We ran HSE06 on Pb$_{2}$SnSTe$_{2}$ (P3m1) and found that its formation enthalpy is -0.41 eV atom⁻¹. When a neutral vacancy on the O sublattice (4-fold site) in SrPtO$_{3}$ (Cmcm) (30-atom cell, from the pure elements) is calculated with TM (remark: doubtful: it includes the strain energy of another functional's geometry), the E$_{f}$ is 2.76 eV. When a Si-on-Al substitution in H$_{6}$AlO$_{4}$I (C2/c) (1 in 4) is calculated with r2SCAN (remark: doubtful), the b is 13.95 Å. We ran SevenNet-0 (machine-learned potential) on Sr$_{2}$NiPdSe$_{4}$ (C2/m) and found that its alloy formation enthalpy from the Cmcm parent compounds SrPdSe$_{2}$ and SrNiSe$_{2}$ is -1.572 meV atom⁻¹. When Ba$_{5}$Cr$_{5}$O$_{14}$ (P$\bar{3}$m1) is calculated with HSE06 (remark: not the ground state; doubtful: it includes the strain energy of another functional's geometry), the formation enthalpy is -2.54 eV atom⁻¹. When a neutral Sn interstitial in PbCdSn2Se4 (Pm) (32-atom cell) is calculated with rVV10, the theoretical occupied-unoccupied gap is 0.000 eV. We ran r2SCAN on a (100) slab of Ni$_{3}$Cu$_{2}$Al$_{5}$ (Cmmm) (8.1 Å film) and found that its γ$_{surf}$ is 1.53 J/m^2. When a neutral Ba interstitial in KBaSb (P31m) (27-atom cell) is calculated with SCAN (remark: doubtful: the moment doesn't fit the electron count, so bands are partly filled on this k-mesh), the theoretical maximum bandgap in the neighbourhood of the Fermi energy is 0.550 eV and the theoretical occupied-unoccupied gap is 0.000 eV. When a film, in (111) orientation, of La$_{6}$CSb$_{2}$ (about 12 Å thick (on the ordered crystal's own axes), with Y for the outermost La) is calculated with r2SCAN, the near-Fermi-level density of states (DOS, window half-width ≈ 0.2 eV) is 0.971 states/eV per atom. When the (110) surface of Ag2Cu3F8 (C2/m) (10.2 Å film) is calculated with r2SCAN, the highest spin magnetic moment among all atomic sites is 0.770 Bohr magnetons. We ran PBEsol on Ru substituting for Mn in Mn3Pt (Pm-3m) (16.7% Ru) (remark: doubtful) and found that its near-Fermi-level density of states (DOS, window half-width ≈ 0.4 eV) is 0.990 states/eV per atom, its spin polarization around the Fermi energy is 8.81 % and its highest spin magnetic moment among all atomic sites is 2.750 Bohr magnetons. When the (100) surface of MoFePtNi (I-4m2) (5.4 Å film) is calculated with EAM (force field), the γ$_{surf}$ is 2.22 J/m^2.